DFT results

PET-OMat-S (machine-learned potential) run on Pd2Ni3In3 (P-62m) finished: volume = 16.6 Å³ per atom